NaTa₂Si₂O₈(PO₄) [Cc] by r2SCAN → energy above the ground-state hull 2 meV atom⁻¹, crystal binding energy relative to isolated atoms 6.46 eV atom⁻¹, mass density 4.46 g/cm3, formation energy with SOC -2.910 eV atom⁻¹
AgSc₅Te₈ [F4̄3m] by r2SCAN+rVV10 → shear modulus μ 13.2 GPa, elastic modulus 36.4 GPa, Poisson's ratio 0.38, mass density 5.12 g/cm3, bulk modulus B 51.6 GPa, universal anisotropy 0.65
CeIn2PuSe4 [P2/m] by r2SCAN+rVV10 → E_f -1.4 eV atom⁻¹
praseodymium arsenide [Fm3̄m] by r2SCAN+rVV10 → shear modulus μ 50.3 GPa, elastic modulus 123 GPa, Poisson's ratio 0.23, mass density 6.42 g/cm3, bulk modulus B 75.6 GPa, universal anisotropy 0.80; vs measured: density 6.606 g/cm³ (NaCl type)
Ta₂Co₃Ir₃ [Pmmm] by r2SCAN (remark: metallic, and in good metals electrons carry most of the heat) → K/μ 1.90, longitudinal acoustic velocity 5.12 km/s, transverse speed of sound 2.85 km/s, average elastic wave velocity vm 3.17 km/s, characteristic Debye temperature Θ 396 K, κL,min 1.1 W/(m K)
kingstonite (Rh₃S₄) by r2SCAN → per-atom electron population of the occupied Rh(4d) states 7.9, centre of gravity of the occupied Rh 4d states with respect to the Fermi energy -2.86 eV, per-atom electron population of the occupied S(3p) states 4.3, centre of gravity of the occupied S 3p states with respect to the Fermi energy -4.65 eV
Ca2PtO4 [Cmmm] by r2SCAN → E_f -2.2 eV atom⁻¹
Ti₂AgN [Cmcm] by r2SCAN → mean net atomic charge of Ti from Bader analysis 1.42 e, mean net atomic charge of Ag from Bader analysis -0.89 e, mean net atomic charge of N from Bader analysis -1.94 e
SbAsSe3 [P21/m] by r2SCAN+rVV10 → band gap pressure coefficient -68.6 meV/GPa, theoretical volume deformation potential of the band gap aV 1.61 eV, bulk modulus B 23.5 GPa
Sr₅Au₂Ga [I4/mcm] by r2SCAN → N(EF) with SOC 0.66 per eV per atom
CaMn3V4O12 [C2/m] by HSE06 → theoretical bandgap Eg for a single spin orientation 4.61 eV
Rh4PdB2 [Ima2] by r2SCAN → Pd-site Vzz 1.78 ×10²¹ V/m², (Vxx − Vyy)/Vzz at the Pd site 0.77, Pd quadrupolar coupling magnitude 28.4 MHz, highest NQR transition frequency for Pd 7.80 MHz